## LiSbPo2 (C2/c)
r2SCAN+rVV10 results
Sb 5s PDOS at E$_F$ (states/eV/Sb atom): 0.045
Sb 5p PDOS at E$_F$ (states/eV/Sb atom): 0.083
Po 6p PDOS at E$_F$ (states/eV/Po atom): 0.17

## B7 Fe1 Nb3 (Cmcm)
r2SCAN results
Nb 4d PDOS at E$_F$ (states/eV/Nb atom): 0.43
Fe 3d PDOS at E$_F$ (states/eV/Fe atom): 0.79
B 2p PDOS at E$_F$ (states/eV/B atom): 0.077